Calculated properties

* trigonal CaAl2Si2 in P-3m1: linear response in PBEsol EPC constant λ 0.20
* cubic Na2AgSn in F-43m: linear response in PBEsol EPC constant λ 0.40
* fluorite-type ScH2 in Fm-3m: linear response in PBEsol EPC constant λ 0.24
* La2TeI2 in R-3m: linear response in PBEsol EPC constant λ 0.40
* rhombohedral Zr4BSe3 in R3m: linear response in PBEsol EPC constant λ 0.38
* rhombohedral Ni3In2Se2 in R-3m: linear response in PBEsol EPC constant λ 0.31
* tetragonal YAgBi2 in P4/nmm: linear response in PBEsol EPC constant λ 0.33
* hexagonal SrAuSb in P-6m2: linear response in PBEsol EPC constant λ 0.26